Compound  Space group  Theory  Bulk modulus K [GPa]
IrPTe  #198  DFT-LDA  184
NaCsTeBr4Cl2  #5  HSE12  9
LiBSe2  I-42d  SOGGA11  65
ordered Hf0.25Zr1.75Si  #38  DFT (PBEsol)  136